| formula | system | functional | remark | quadrupole coupling C_Q of ¹⁷O [MHz] |
|---|---|---|---|---|
| low-density amorphous InGaZnO4 (5.24 g/cm³) | O atom (bonded to 2 In and 2 Zn at 1.92 to 2.16 Å), no defects, quench #2 | LAK on r2SCAN geometries | such values missed their lab check; a learned potential made the glass | 1.96 |